| Compound | System | Functional | Remark | Energy with that O displaced into the electrode, relative to leaving it in place [eV] |
|---|---|---|---|---|
| a shorted capacitor of polar (Pca21) Hf0.5Zr0.5O2 (001) between Ti-ended TiB2(0001) electrodes | 8 cation planes thick, ordered alloy, AlB2-type TiB2 strained to fit the film, abrupt single-domain model, polarization counted from cubic fluorite, polarized from bottom to top, with one O moved from the film's outermost layer into the electrode at the top interface, one per 79 Å², neutral cell | LDA on r²SCAN+rVV10 geometries | the same calculation in r2SCAN+rVV10 missed its lab check; includes a change in the film far from the defect | 6.23 |
| (001)-oriented polar orthorhombic Hf0.5Zr0.5O2 (space group Pca2_1) between short-circuited (0001)-oriented zirconium electrodes | 8 cation planes thick, ordered alloy, hcp Zr strained to fit the film, abrupt single-domain model, polarization counted from cubic fluorite, polarized from bottom to top, with one O moved from the film's outermost layer into the electrode at the bottom interface, one per 79 Å², neutral cell | LDA on r²SCAN+rVV10 geometries | the same calculation in r2SCAN+rVV10 missed its lab check; the electrode is strained by up to 6.6%; an electrode reconstructed | -0.28 |